DFT results

r²SCAN+rVV10 predicts that HgIn2HfBr6 (space group P1, triclinic) has a nearest neighbours (Hf–Br) of 2.56 Å and a nearest neighbours (Hg–In) of 2.97 Å.